| Formula | Symmetry | Case | Functional | Result |
|---|---|---|---|---|
| orthorhombic PdTa3 | Cmmm, orthorhombic | under 8 GPa | DFT (LDA) | V/N 15.8 A^3/atom |
| tetragonal Pt2NbIn | P4/mmm, tetragonal | - | PET-OMAD-S (machine-learned potential) | isotropic shear modulus μ (Hill approximation) 50.24 GPa; aggregate Young's modulus Y (VRH) 137.3 GPa; stiffness matrix element C11 217.6 GPa; stiffness matrix element C12 135.5 GPa; stiffness matrix element C13 150.2 GPa; stiffness matrix element C33 245.4 GPa |